Computed values

Crystal; System; Functional; Remark; Quadrupole coupling C_Q of ¹⁷O [MHz]; Field-gradient asymmetry η
InGaZnO₄ in the amorphous phase; "O atom (bonded to 1 In and 3 Ga; 3.16 Å from the defect) at an O vacancy (charge 0; the missing O was bonded to 2 In, 1 Ga and 1 Zn; nearest metals In at 1.8 Å, Zn at 1.9 Å, Ga at 2.2 Å, In at 2.7 Å and Zn at 3.2 Å)"; r2SCAN; "such values missed their lab check; a learned potential made the glass"; -2.88; 0.82